Computed values

Task: estimate the LDA on r²SCAN+rVV10 geometries result for a free-standing (-111) film of 6 cation layers cut from monoclinic (P21/c) Hf0.5Zr0.5O2 (Hf and Zr in alternate planes, with 2 H2O taken up on each face per 44 Å² cell) (remark: the same calculation in r2SCAN+rVV10 missed its lab check).
Answer: surface energy σ (mean of both faces, relative to the crystal and free H2O at 0 K) 0.12 J/m² and ΔE_ads per H2O vs. the bare slab (exothermic if negative) -1.681 eV

Q: What does r2SCAN give for gallium at the aluminum position (GaAl) in trigonal intermetallic Ni2Al3 (P-3m1) (lowest-energy inequivalent site, rich limits bounded by the elemental phases or spontaneous vacancy formation, competing compounds not considered) (remark: not checked against measurements)?
A: The solution energy of Ga under Ni-rich conditions, relative to bulk Ga is -0.77 eV and the solution energy of Ga under Al-rich conditions, relative to bulk Ga is 0.30 eV.

Task: estimate the r2SCAN result for Si_Hf near the a-HfO2/a-SiO2 interface (d = 0.3 Å from interface 2 into a-HfO2, local coordination 7 × O) (remark: one site in one model; one charge is only metastable; the glass itself may hold the carrier; not converged with the cell's size; the same calculation in HSE06 missed its lab check).
Answer: thermodynamic transition level ε(+1/0) relative to the valence band maximum of amorphous HfO2 -0.09 eV and thermodynamic transition level ε(0/-1) relative to the valence band maximum of amorphous HfO2 4.45 eV

Task: estimate the HSE06 on r²SCAN+rVV10 geometries result for an SnS-type monolayer of Si2SSe (Si and S above, Si and Se below) (in a form with no polar shift, on the polar form's lattice) (remark: not checked against measurements).
Answer: relative energy E_rel with the polar configuration as reference 1331.33 meV per 4-atom cell